First-principles data

LuLiSiCO6 (R3, rhombohedral) was studied in PBEsol, where its conduction-band effective mass equals 0.92 m0.
Within HSE06, SnHgCu2SSe3 (Cm, monoclinic) is found to have a conduction-band effective mass of 0.07 m0.
NaBeAs (P4/nmm) was studied in HSE06 (remark: doubtful), where its conduction-band effective mass equals 0.45 m0.
LuNaPoTe (P3m1, trigonal) (superlattice with 3/3 periodicity) was studied in r2SCAN, where its conduction-band effective mass equals 0.48 m0.
intermetallic MgTlBi (F-43m, cubic) was studied in mBJ, where its conduction-band effective mass equals 0.25 m0.
Within optPBE-vdW, Bi2CuAgS2Te2 (C2, monoclinic) is found to have a conduction-band effective mass of 0.50 m0.
PtHf3S7Te (R3m, rhombohedral) was studied in MS-PBEl, where its conduction-band effective mass equals 0.55 m0.
Within r2SCAN, magnesium zinc mercury sulfide (MgZnHg2S4) (I-42m, tetragonal) is found to have a conduction-band effective mass of 0.15 m0.
Within r2SCAN, lutetium bismuth oxide (LuBiO4) (P2/c, monoclinic) is found to have a conduction-band effective mass of 0.29 m0.
Within r2SCAN, CdBeGeTe4 (I-4, tetragonal) is found to have a conduction-band effective mass of 0.31 m0.
Within TASK, CuBTeSe (Cc) (remark: doubtful) is found to have a conduction-band effective mass of 0.42 m0.
In4S4TeSe (Imm2, orthorhombic) was studied in mTASK, where its conduction-band effective mass equals 0.42 m0.
BaSrH3Br (C2/m) was studied in r²SCAN+D3(BJ) (remark: doubtful), where its conduction-band effective mass equals 0.53 m0.
Al3NPAs (Imm2, orthorhombic) was studied in vdW-DF3-opt2, where its conduction-band effective mass equals 0.15 m0.
BaSeCl (Immm, orthorhombic) was studied in M11-L, where its conduction-band effective mass equals 0.46 m0.
Ba2SrAl2As4 (C2/m) was studied in r2SCAN, where its conduction-band effective mass equals 0.32 m0.
Within r2SCAN, lutetium zirconium tantalum oxide (LuZrTaO6) (P42nm, tetragonal) is found to have a conduction-band effective mass of 1.62 m0.
Within rev-vdW-DF2, potassium lead fluoride (KPbF3) (Pmmn, orthorhombic) (remark: doubtful) is found to have a conduction-band effective mass of 0.82 m0.
Pb3Hg2S3Te2 (R3m) was studied in r2SCAN (remark: doubtful: the gap is so narrow that the bands may be inverted), where its conduction-band effective mass equals 0.17 m0.
Within PBEsol, mercury zinc sulfide (HgZn2S3) (P63mc, hexagonal) is found to have a conduction-band effective mass of 0.11 m0.
Within BEEF-vdW, NaAlSe2 (R-3m) is found to have a conduction-band effective mass of 0.37 m0.
potassium lithium tungsten oxide (KLiWO4) (I-4, tetragonal) was studied in vdW-DF3-opt2, where its conduction-band effective mass equals 2.18 m0.
Within r²SCAN+rVV10, Cu2MnTiS2Se2 (Fmm2) (remark: not the ground state; doubtful) is found to have a conduction-band effective mass of 0.79 m0.
Within r2SCAN, sodium cadmium tin selenide (Na2CdSnSe4) (I-4, tetragonal) is found to have a conduction-band effective mass of 0.26 m0.